DFT results

cubic rocksalt (B1) AlN with beryllium and titanium substituting 4.17% and 4.17% of the cations, respectively, stress-free, one quasi-random Al44Be2Ti2N48 cell by r²SCAN+rVV10 (remark: not checked against measurements) → lattice parameter a 4.042 Å
the reaction AlH(CH3)2* → Al(CH3)2* + H* on Al-terminated Al3Ta(110) precovered with 17.9 Ta per nm², 1.4 nm² cell by r²SCAN+rVV10//rev-vdW-DF2 (remark: the same calculation in rev-vdW-DF2 missed its lab check on clean surfaces' barriers) → activation barrier for the back reaction starting from separately adsorbed products 1.02 eV, transition-state energy referenced to the vapor-phase reactant -4.01 eV, TS energy shift, covered minus clean surface, gas-referenced -2.60 eV
gaseous GaC13H27O2, the monomer of Ga2(C5H9O2)2(C4H9)4 (C5H9O2 has SMILES [O-]CC1CCCO1, C4H9 has SMILES [CH2-]C(C)C), from the crystal with space group P-1, 1 formula unit per primitive cell, hypothetical packing copied from the Al analogue by rev-vdW-DF2 → μ 4.41 D, harmonic wavenumber of the lowest-frequency vibrational mode 28 cm⁻¹
clean NiSi(010) surface (indexed in Pnma with b as the shortest axis), F atom (bonded to Ta, and to Si of the surface) of intact adsorbed TaF5, coverage 0.89 per nm² by RPBE ΔSCF on r²SCAN+rVV10 geometries (remark: its lab check passed, but had no case like this; the thin slab distorts; the surface is metastable, as it has a lower form; partly dissociated, with a bond stretched by over 18%; at best metastable, as a reacted form is lower) → binding energy of the F 1s photoemission line (zero at the Fermi level, calibrated using one measured line) 685.98 eV